## intermetallic NaHf4IrBi2 (space group I4/mcm), (1 1 0) slab
r2SCAN meta-GGA results
surface energy γ: 0.28 J m-2

## BaNi2Ge2 (space group I4/mmm), (001) surface, no spin
DFT (PBE) results
surface energy γ: 0.72 J m-2